DFT results

| Formula | System | Method | IAO partial charge of V [e] | q_IAO(ox) [e] | Mean q_IAO per H₂O ligand [e] | max q_IAO(H) [e] | Electron spin population at the vanadium centre |
|---|---|---|---|---|---|---|---|
| aqueous [V(C2O4)(H2O)4]⁺ | octahedral, triplet, ligand bound by 2 carboxyl O; ligand, in any protonation state: oxalate | ωB97M-V/SMD//B3LYP-D4 with no outer waters | 1.52 | -1.34 | 0.20 | 0.454 | 1.97 |